Computed values

ordered Rb0.5K0.5SbS2 [C2, no. 5], -0.8% biaxial strain in the (001) plane / GGA-PBEsol (remark: without LO-TO splitting) / highest-frequency Γ mode without LO–TO splitting 326 cm⁻¹